1. orthorhombic MgSi2B12 (No. 62): r²SCAN electrons per atom (filled shells, Si 3p) 2.6, band centre from the valence band top (filled shells, Si 3p) -2.69 eV, electrons per atom (filled shells, B 2p) 2.5, band centre from the valence band top (filled shells, B 2p) -4.78 eV
2. hexagonal Li2ZnGe (No. 194): r²SCAN electrons per atom (filled shells, Zn 3d) 10, band centre from the Fermi level (filled shells, Zn 3d) -7.75 eV, electrons per atom (filled shells, Ge 4s) 1.6, band centre from the Fermi level (filled shells, Ge 4s) -8.89 eV, electrons per atom (filled shells, Ge 4p) 4.3, band centre from the Fermi level (filled shells, Ge 4p) -2.56 eV
3. HfNiRhZn (I-4m2): r²SCAN electrons per atom (filled shells, Hf 5d) 3.2, band centre from the Fermi level (filled shells, Hf 5d) -3.01 eV, electrons per atom (filled shells, Ni 3d) 8.9, band centre from the Fermi level (filled shells, Ni 3d) -2.13 eV, electrons per atom (filled shells, Rh 4d) 8.4, band centre from the Fermi level (filled shells, Rh 4d) -2.99 eV
4. orthorhombic LiInS2: r²SCAN electrons per atom (filled shells, In 5s) 0.9, band centre from the valence band top (filled shells, In 5s) -5.62 eV, electrons per atom (filled shells, In 5p) 1.5, electrons per atom (filled shells, S 3p) 4.9, band centre from the valence band top (filled shells, S 3p) -1.50 eV
5. monoclinic C2H12ClNNa2O8P2 (No. 11): r2SCAN+rVV10 electrons per atom (filled shells, C 2p) 3.2, band centre from the valence band top (filled shells, C 2p) -4.20 eV, electrons per atom (filled shells, P 3p) 1.3, band centre from the valence band top (filled shells, P 3p) -5.19 eV, electrons per atom (filled shells, O 2p) 5.0, band centre from the valence band top (filled shells, O 2p) -2.88 eV
6. orthorhombic YZnTe2 (No. 38): r2SCAN+rVV10 electrons per atom (filled shells, Y 4d) 2.2, electrons per atom (filled shells, Zn 3d) 10, band centre from the Fermi level (filled shells, Zn 3d) -7.53 eV, electrons per atom (filled shells, Te 5s) 1.8, band centre from the Fermi level (filled shells, Te 5s) -11.76 eV, electrons per atom (filled shells, Te 5p) 4.7
7. orthorhombic Ho2Al (No. 62): r²SCAN electrons per atom (filled shells, Ho 5d) 2.1, band centre from the Fermi level (filled shells, Ho 5d) -1.59 eV, electrons per atom (filled shells, Al 3p) 2.4, band centre from the Fermi level (filled shells, Al 3p) -1.83 eV
8. monoclinic TlAgZrTeSeS (No. 11): r2SCAN+rVV10 electrons per atom (filled shells, Te 5s) 1.8, band centre from the Fermi level (filled shells, Te 5s) -11.61 eV, electrons per atom (filled shells, Te 5p) 4.5, band centre from the Fermi level (filled shells, Te 5p) -2.93 eV, electrons per atom (filled shells, Se 4p) 4.6, band centre from the Fermi level (filled shells, Se 4p) -3.51 eV
9. orthorhombic La6RhPd5 (No. 71): r²SCAN electrons per atom (filled shells, La 5d) 2.1, band centre from the Fermi level (filled shells, La 5d) -2.41 eV, electrons per atom (filled shells, La 4f) 0.2, band centre from the Fermi level (filled shells, La 4f) -2.19 eV, electrons per atom (filled shells, Rh 4d) 8.4, band centre from the Fermi level (filled shells, Rh 4d) -2.36 eV
10. tetragonal AgCu2InF8 (No. 82): r2SCAN+U electrons per atom (filled shells, In 5p) 0.5, band centre from the valence band top (filled shells, In 5p) -5.69 eV, electrons per atom (filled shells, F 2p) 5.7, band centre from the valence band top (filled shells, F 2p) -4.43 eV
11. monoclinic C7H12CuN5S3 (No. 11): r2SCAN+rVV10 electrons per atom (filled shells, H 1s) 0.6, band centre from the valence band top (filled shells, H 1s) -7.16 eV, electrons per atom (filled shells, S 3p) 4.4, band centre from the valence band top (filled shells, S 3p) -2.65 eV
12. monoclinic Cs2Ce4Cu4S9 (No. 12): r²SCAN electrons per atom (filled shells, Cs 5p) 6.0, band centre from the Fermi level (filled shells, Cs 5p) -9.31 eV, electrons per atom (filled shells, Ce 5d) 1.8, electrons per atom (filled shells, Ce 4f) 1.2, band centre from the Fermi level (filled shells, Ce 4f) -0.51 eV, electrons per atom (filled shells, Cu 3d) 9.7